ωB97X-D3(BJ) predicts that an intermediate minimum on the potential energy surface for the gas-phase ligand exchange Al(C$_2$H$_5$)$_2$F + Zn(C$_2$H$_5$)$_2$ → Al(C$_2$H$_5$)$_3$ + Zn(C$_2$H$_5$)F (multiplicity 1, old and new bonds coexisting, off-pathway) has a separation of the zinc and fluorine atoms between which the reaction forms a bond of 2.13 Å and a Mayer bond order (MBO) of the Zn–F bond created during the reaction of 0.26.